DFT results

Crystal, Functional, Remark, Result
NiAl(110) on HfO2(001) (tetragonal zirconia structure), r²SCAN+rVV10 with HSE06 band edges, -, n-type Schottky barrier 1.56 eV
Pm-3m MgPd(110) on P21/m ZrS3(001), r²SCAN+rVV10 with HSE06 band edges, this method failed a lab check: a barrier's change between two metals on one substrate, n-type Schottky barrier 0.186 eV; p-type Schottky barrier 1.78 eV
P63/mmc Co(10-10) on P4/nmm PrOI(001), r²SCAN+rVV10 with HSE06 band edges, this method failed a lab check: a barrier's change between two metals on one substrate; 4f levels left out, n-type Schottky barrier 1.05 eV; p-type Schottky barrier 3.27 eV
Ir(111)/rhombohedral perovskite-type LaAlO3(11−20), r²SCAN+rVV10 with HSE06 band edges, -, n-type Schottky barrier 2.09 eV
tetragonal Y2BiO2(001) on a trigonal Ce2N2Se(01-11) substrate, r²SCAN+rVV10 with HSE06 band edges, this method failed a lab check: a barrier's change between two metals on one substrate, n-type Schottky barrier 0.530 eV; p-type Schottky barrier 1.34 eV
CuAu(101)/valentinite-type Sb2O3(100), r²SCAN+rVV10 with HSE06 band edges, -, n-type Schottky barrier 1.30 eV
Ag(111)/fluorite-type CaF2(111), r²SCAN+rVV10 with HSE06 band edges, -, n-type Schottky barrier 3.81 eV
Lu3Si5 on AlGaAs2(110), r²SCAN with HSE06 band edges, this method failed a lab check: a barrier's change between two contacts on one III–V crystal; this method failed a lab check: a barrier's change between two nitrides or other such compounds on Si or Ge, n-type Schottky barrier 0.761 eV; p-type Schottky barrier 0.978 eV